Crystal, Space group, System, Functional, Remark, Result
GaPt3Fe, #15, "(100) slab, slab thickness = 4.4 Å", PET-OMat-S (machine-learned potential), -, E_surf 1.28 J/m2
AcNaTe2, #166, -, hybrid DFT (HSE06), -, average volume per atom 37.0 Å3/atom
Bi2Pd5, #2, "neutral Pd monovacancy (site 2 of 4), supercell of 28 atoms, under bismuth-rich conditions", hybrid DFT (HSE06), doubtful: it includes the strain energy of another functional's geometry, formation energy E_f 0.07 eV
Ni2PdCo, #119, "neutral Ni monovacancy (site 1 of 2), 32-atom simulation cell", DFT (r2SCAN), -, average displacement of first-nearest-neighbor atoms away from the defect site -0.019 angstrom; maximum atomic displacement in the host lattice 0.063 angstrom